Q: What does DFT (PBEsol) give for HgMg<sub>2</sub>Te<sub>4</sub>Zn (Pmm2) (+0.8% (100) biaxial strain) (remark: without LO-TO splitting)?
A: The highest-frequency Γ mode without LO–TO splitting is 259 cm-1.